Computed values

formula; symmetry; system; functional; workfunction [eV]
CoNiB; Fmmm; (011) surface; DFT-r2SCAN; 4.66
SrHgSn; No. 216; (1 0 0) face; r2SCAN+rVV10; 3.28